Li2CaGe [P63/mmc]
functional: DFT-r2SCAN
volume: 20.6 Å³ per atom

orthorhombic BF₄K [Cmcm]
functional: r2SCAN0
magnetic moment: 0.00 μB per atom

Pt5Ga2 [P4/mmm]
functional: DFT-PBE
magnetic moment: 0.00 μB per atom

cubic BiK₃
functional: r2SCAN+rVV10
formation energy: -0.51 eV per atom
measured: BiK3 (Na3Bi type, P63/mmc): formation enthalpy -54.1 kcal/mol (298 K)

rhombohedral BiKTe₂ [R-3m]
functional: DFT-HSE06
calculated least direct gap: 1.87 eV
density: 5.66 g/cm³

hexagonal Be₃EuO₄ [P-62c]
functional: DFT-PBE
formation energy: -2.72 eV per atom

rhombohedral BeK₄Sb₂ [R-3m]
functional: DFT-HSE06
calculated band gap: 1.69 eV

orthorhombic MoVW (001) surface [Fmm2]
functional: DFT-r2SCAN
surface energy: 3.18 J/m²

Fe3SbAs2O12 [I41md], transition: Néel
functional: r2SCAN+U fit to orders, Monte Carlo
Néel temperature by the fit to orders: 138 K

cubic Ho₄OsZn₃ [Im-3m]
functional: DFT-r2SCAN
density: 10.38 g/cm³
energy above competing phases: 40 meV/atom
states at Fermi level: 0.41 per eV per atom

monoclinic ClHoO₃Ti [C2/m]
functional: DFT-HSE06
remark: 4f levels left out
calculated least direct gap: 4.95 eV

tetragonal As₂O₄Zn [P4₂/mbc]
functional: DFT-r2SCAN
electronic permittivity by r2SCAN: 3.85

hexagonal Pt₂RhSc₃Sn₃ [P-62m]
functional: DFT-r2SCAN
volume: 19.1 Å³ per atom

tetragonal BaHInO₂ [P4/mmm]
functional: DFT-r2SCAN
magnetic moment: 0.00 μB per atom

LaRh3B2 [P6/mmm]
functional: DFT-PBEsol
magnetic moment: 0.00 μB per atom

trigonal BaCd₂P₂ [P-3m1]
functional: an optimally tuned hybrid (PBE-based, with a spin-orbit correction)
calculated excess of the least direct gap over the band gap, by the optimally tuned hybrid: 0.00 eV

Cs4Ti3F12 [Immm]
functional: r2SCAN+U
calculated band gap: 0.17 eV

tetragonal GaO₆Sr₂Ta [I4/m]
functional: DFT-PBE
magnetic moment: 0.00 μB per atom

trigonal BrIrTh [P-3m1]
functional: r2SCAN+rVV10
formation energy: -1.32 eV per atom

rhombohedral Cl₃EuTl [R-3c]
functional: r2SCAN+U, with Eu²⁺ and U = 5 eV
position of the lowest empty 4f level by r2SCAN+U: 12.0 eV
position of the highest filled 4f level by r2SCAN+U: 1.8 eV

Cs2CrBr4 [P4/mmm]
functional: r2SCAN+U+rVV10
density: 3.61 g/cm³
energy above competing phases: 55 meV/atom

orthorhombic AsOsP [Pmn2₁]
functional: DFT-r2SCAN
volume: 15.9 Å³ per atom

cubic Ba₃Mg₃Sb₄ [I-43d]
functional: DFT-HSE06
calculated least direct gap: 0.89 eV

trigonal Ba₂La₆O₁₁ [P-3m1]
functional: r2SCAN+rVV10
magnetic moment: 0.00 μB per atom

cubic IrSbTi₆ [Pm-3]
functional: DFT-PBE
shear modulus: 41 GPa
Young's modulus: 113 GPa

TlCrCl3 [Pnma]
functional: r2SCAN+rVV10
volume: 24.1 Å³ per atom

orthorhombic B₂O₃ [Cmcm]
functional: r2SCAN+rVV10
shear modulus: 47.3 GPa
Young's modulus: 113 GPa
measured: B2O3 (amorphous): shear modulus 6.8 GPa (glass, listed for glass transition range), Young's modulus 17.5 GPa

tetragonal MnN₂Th₂ [I4/mmm], ISPIN = 1
functional: r2SCAN+rVV10
formation energy: -0.44 eV per atom

SrCaEuO3 [C2/c]
functional: DFT-r2SCAN
density: 5.75 g/cm³
energy above competing phases: 44 meV/atom
cohesive energy: 5.46 eV/atom
states at Fermi level: 0.23 per eV per atom

monoclinic O₄TaTi [P2/c]
functional: DFT-r2SCAN
calculated band gap: 0.00 eV

tetragonal CdCsTl₃ [I-4m2]
functional: DFT-r2SCAN
volume: 35.4 Å³ per atom

tetragonal Mn₂MoSn [I4/mmm]
functional: DFT-r2SCAN
volume: 15.9 Å³ per atom